At the HISS level, the (100) surface of Nb8Ni (I4/mmm) (14.3 Å film) shows a work function φ of 3.6 eV.
At the HISS level, the (110) surface of Sc3Ag2Ga4 (C2/m) (11.8 Å film) shows a work function φ of 3.6 eV.
At the rev-vdW-DF2 level, a (101) slab of Pt-Ga compound Pt3Ga (I4/mcm) (slab thickness = 4.5 Å) (remark: doubtful: the cells may differ in a second way, such as a distortion that only some of them made, so their differences needn't come from the stated change) shows a work function φ of 5.5 eV.
According to HSE06 hybrid DFT, a (101)-oriented slab of Sc-Pd-Al compound Sc5Pd4Al (film thickness ~10 Å, {510}-oriented with respect to the parent cubic axes) has a work function φ of 3.7 eV.
At the HSE06 hybrid DFT level, the (10-11) surface of Pt2Ag (P-3m1) (13.6 Å film) shows a work function φ of 5.2 eV.
According to GGA-PBEsol, the Sc2GeS(10-10) surface (R-3m) (slab thickness = 5.4 Å) has a work function φ of 3.9 eV.
According to BEEF-vdW, a (10-10)-oriented slab of Au-Bi compound AuBi (approximately 12 Å thick) has a work function φ of 4.2 eV.
At the HSE06 hybrid DFT level, a (101) film of Sc2ZrGa2 (about 12 Å thick (on the ordered crystal's own axes), with In for the outermost Ga) shows a work function φ of 3.5 eV.
According to GGA-PBEsol, the orthorhombic SnTi3(110) surface (slab thickness = 10.0 Å) has a work function φ of 4.6 eV.
According to AM05, the Sc3As2S(001) surface (Immm) (slab thickness = 11.3 Å) has a work function φ of 3.8 eV.
At the GAM level, a (001) slab of Sc-Ni-Al compound ScNiAl2 (Cmcm) (slab thickness = 16.6 Å) shows a work function φ of 3.9 eV.
According to GGA-PBEsol, a (11-20) slab of magnesium nickel phosphide MgNi4P2 (R-3m) (slab thickness = 9.4 Å) has a work function φ of 4.7 eV.
According to rVV10, an isolated sheet of PtTaS2Se2 (Cm) (4 monolayers) (remark: doubtful) has a work function φ of 4.9 eV.
At the GGA-PBEsol level, the (10-10) surface of PtAl4Si (R-3m) (7.3 Å film) shows a work function φ of 4.4 eV.
At the r2SCAN meta-GGA level, the (100) surface of SrPtGe3 (I4mm) (6.7 Å film) shows a work function φ of 3.9 eV.
According to r2SCAN meta-GGA, a (11-20)-oriented slab of Zr4GeC2As (~8 Å thick, outermost Zr replaced by Hf) has a work function φ of 3.7 eV.